Calculated properties

We ran DFT-PBEsol on tetragonal Y₄Se₃OF₄ (No. 107) (remark: doubtful: the cell and its end members may not have kept one structure) and found that its energy relative to the composition-weighted average of YOF and YSeF in their P4/nmm forms is 115.2 meV/atom. We ran DFT-r2SCAN on Y2SeOF2 (P4mm) (remark: doubtful: the cell and its end members may not have kept one structure) and found that its energy relative to the composition-weighted average of YOF and YSeF in their P4/nmm forms is 286.6 meV/atom.